Formula  System  Functional  Carbon–hydrogen bond length [Å]  d(C–C) [Å]  Carbon–sulfur bond length [Å]  Vertical distance above the highest heavy atom of the adsorbate-free surface [Å]
Ir(111)-(2×2) with 0.25 ML of O in fcc sites  C atom (bonded to 2 H, C and S) of intact adsorbed BuSH, adsorbate coverage of 0.98 per nm²  r²SCAN+rVV10  1.09  1.52  1.84  2.2